Crystal & Symmetry & Theory & Remark & Hole mass (harmonic mean over directions) [m_e] \\
\hline
orthorhombic SnSi₂O₆ & C222, orthorhombic & GLLB-SC & doubtful & 2.186 \\